Simulation summary

When CaMg2F6 (space group P-31m) is calculated with r²SCAN, the ΔEf is -3.95 eV/atom.

When CaNiC2 (space group Cc) is calculated with GGA-PBE, the ΔEf is -0.17 eV/atom.

When rhombohedral Mg₃GaN₃ (space group No. 160) is calculated with HSE, the ΔEf is -0.67 eV/atom.

We ran r²SCAN on orthorhombic CrNiSi (space group No. 74) and found that its ΔEf is -0.41 eV/atom.

When LiLa2IrO6 (space group P21/c) is calculated with GGA-PBE, the ΔEf is -2.34 eV/atom.

When monoclinic NiI₄ (space group No. 12) is calculated with r2SCAN+rVV10, the ΔEf is -0.13 eV/atom.

We ran r²SCAN on orthorhombic OsSi₂AsP₃ (space group No. 36) and found that its ΔEf is -0.32 eV/atom.

When tetragonal LiZn₂InSe₄ (space group No. 121) is calculated with r²SCAN, the ΔEf is -0.94 eV/atom.

When orthorhombic BeFeF₅ (space group No. 36) is calculated with r2SCAN+U, the ΔEf is -2.99 eV/atom.

We ran r²SCAN on rhombohedral HgNiF₆ (space group No. 166) and found that its ΔEf is -1.65 eV/atom.

When cubic Rb₂NiCl₆ (space group No. 225) is calculated with r2SCAN+rVV10, the ΔEf is -1.50 eV/atom.

We ran GGA-PBE on tetragonal V₅ZnB₄ (space group No. 83) and found that its ΔEf is -0.60 eV/atom.

When tetragonal Li₅AgBi₂ (space group No. 115) is calculated with GGA-PBE, the ΔEf is -0.46 eV/atom.

We ran r2SCANh on tetragonal Ba₂Hf₃O₈ (space group No. 119) and found that its ΔEf is -3.67 eV/atom.

We ran r²SCAN on C15 ZrW₂ and found that its ΔEf is -0.14 eV/atom.

We ran GGA-PBE on cubic NiCSe (space group No. 198) (no spin) and found that its ΔEf is 0.69 eV/atom.